| formula | symmetry | system | method | remark | result |
|---|---|---|---|---|---|
| CsCl-type MgRh | Pm-3m | interstitial He | DFT-r2SCAN | in a cell of 16 atoms | binding energy of one added He atom -3.10 eV; volume that one added He atom takes up 9.4 Å³ |
| ScO | #59 | He interstitial | DFT-r2SCAN | - | binding energy of one added He atom -1.10 eV; volume that one added He atom takes up 2.7 Å³; change of the cell's net moment with one He atom added 0.00 μB |
| Zr4N3 | #12 | He interstitial | DFT-r2SCAN | - | binding energy of one added He atom -2.79 eV; volume that one added He atom takes up 4.8 Å³; change of the cell's net moment with one He atom added 0.00 μB |
| V4Ge2C | #55 | He interstitial | DFT-r2SCAN | - | binding energy of one added He atom -3.14 eV; volume that one added He atom takes up 6.0 Å³; change of the cell's net moment with one He atom added 0.00 μB |
| Zr2V2C3 | #12 | He interstitial | DFT-r2SCAN | - | binding energy of one added He atom -2.44 eV; volume that one added He atom takes up 4.3 Å³; change of the cell's net moment with one He atom added 0.00 μB |
| L12 ScAl3 | #221 | He interstitial | DFT-r2SCAN | - | binding energy of one added He atom -3.02 eV; volume that one added He atom takes up 10.6 Å³; change of the cell's net moment with one He atom added 0.00 μB |
| Zr5N2 | #15 | He interstitial | DFT-r2SCAN | - | binding energy of one added He atom -2.38 eV; volume that one added He atom takes up 4.7 Å³; change of the cell's net moment with one He atom added 0.00 μB |
| MoPt3Si4 | #62 | He interstitial | DFT-r2SCAN | - | binding energy of one added He atom -2.96 eV; volume that one added He atom takes up 5.5 Å³; change of the cell's net moment with one He atom added 0.00 μB |
| pyrochlore Y2Ti2O7 | - | He interstitial | DFT-r2SCAN | - | binding energy of one added He atom -1.28 eV; volume that one added He atom takes up 4.6 Å³; change of the cell's net moment with one He atom added 0.00 μB |
| Al7C3N3 | #186 | He interstitial | DFT-r2SCAN | - | binding energy of one added He atom -1.79 eV; volume that one added He atom takes up 3.1 Å³; change of the cell's net moment with one He atom added 0.00 μB |
| V3GaC | #63 | He interstitial | DFT-r2SCAN | - | binding energy of one added He atom -3.60 eV; volume that one added He atom takes up 4.2 Å³; change of the cell's net moment with one He atom added 0.00 μB |
| TaTe4 | P4/mcc | interstitial He | r²SCAN+rVV10 | - | binding energy of one added He atom -0.15 eV; volume that one added He atom takes up 6.4 Å³; change of the cell's net moment with one He atom added 0.00 μB |
| Zr2TiN2 | C2/m | interstitial He | DFT-r2SCAN | - | binding energy of one added He atom -2.72 eV; volume that one added He atom takes up 4.3 Å³; change of the cell's net moment with one He atom added 0.00 μB |
| Ca3Pt3Ga | #63 | He interstitial | DFT-r2SCAN | - | binding energy of one added He atom -1.10 eV; volume that one added He atom takes up 4.5 Å³; change of the cell's net moment with one He atom added 0.00 μB |
| Ti4GeSi3 | P21/m | interstitial He | DFT-r2SCAN | - | binding energy of one added He atom -3.79 eV; volume that one added He atom takes up 7.3 Å³; change of the cell's net moment with one He atom added 0.00 μB |
| MgHf3N4 | #221 | He interstitial | DFT-r2SCAN | - | binding energy of one added He atom -4.07 eV; volume that one added He atom takes up 5.1 Å³; change of the cell's net moment with one He atom added 0.00 μB |
| Hf2TiN3 | #139 | He interstitial | DFT-r2SCAN | - | binding energy of one added He atom -4.18 eV; volume that one added He atom takes up 6.0 Å³; change of the cell's net moment with one He atom added 0.00 μB |
| Hf5Ge4 | #62 | He interstitial | DFT-r2SCAN | - | binding energy of one added He atom -2.62 eV; volume that one added He atom takes up 7.9 Å³; change of the cell's net moment with one He atom added 0.00 μB |
| GdScO2 | R-3m | interstitial He | DFT-r2SCAN | in a cell of 24 atoms | binding energy of one added He atom -1.35 eV; volume that one added He atom takes up 4.1 Å³ |
| MnP-type NiSi | - | He interstitial | DFT-r2SCAN | - | binding energy of one added He atom -3.95 eV; volume that one added He atom takes up 7.4 Å³; change of the cell's net moment with one He atom added 0.00 μB |
| ordered NiGe0.5Si0.5 | #11 | He interstitial | DFT-r2SCAN | - | binding energy of one added He atom -3.43 eV; volume that one added He atom takes up 7.7 Å³; change of the cell's net moment with one He atom added 0.00 μB |
| L12 NbRh3 | - | He interstitial | DFT-r2SCAN | in a cell of 16 atoms | binding energy of one added He atom -4.93 eV; volume that one added He atom takes up 7.2 Å³ |
| BaMg3Ga2 | #12 | He interstitial | DFT-r2SCAN | - | binding energy of one added He atom -0.65 eV; volume that one added He atom takes up 4.7 Å³; change of the cell's net moment with one He atom added 0.00 μB |
| Ti3FeAs2 | #26 | He interstitial | DFT-r2SCAN | - | binding energy of one added He atom -3.24 eV; volume that one added He atom takes up 8.0 Å³; change of the cell's net moment with one He atom added 0.00 μB |